Simulation summary

compound  symmetry  system  method  remark  computed band-gap energy [eV]
CuCNSe  R3m  -  r²SCAN  -  2.16
Mg2Zn2SSe3  Fmm2  SL with (m, n) = (3, 3)  TASK  -  3.63
MnCoFe2Al8  P4/mmm  2 + 2 superlattice  GGA-PBEsol  -  0.00
LaWN2  P4/mmm  -  HSE  -  0.00
HfTiCo2Pd2In2  P4mm  SL with (m, n) = (1, 1)  GGA-PBEsol  -  0.00
MgAl2Se2S2  P-4  SL with (m, n) = (2, 2)  HSE  -  4.05
SrLaAu4Sn4  P4mm  SL with (m, n) = (1, 1)  r²SCAN  -  0.00
HfTiWAl2Ga  Cm  SL with (m, n) = (1, 1)  HSE  -  0.00
Zr2TeSeS2  P2/m  2 + 2 superlattice  HSE06+D3(BJ)  doubtful: the run may have ended in a false, metastable or unconverged electronic or spin state  0.00
LaAg2AlPb  P4/mmm  2 + 2 superlattice  r²SCAN  -  0.00
WSiO4  I41md  -  HSE  -  1.83
Hf2AgN  P63/mmc  -  r2SCAN+SOC  -  0.00
Ni2In3  P-3m1  -  HSE  -  0.00
Ag2Ga  Cmcm  -  mBEEF  -  0.00
TiCo2Cu  P4/mmm  -  r²SCAN  doubtful  0.00
Ta6AlGa  C2/m  SL with (m, n) = (2, 2)  GGA-PBEsol  -  0.00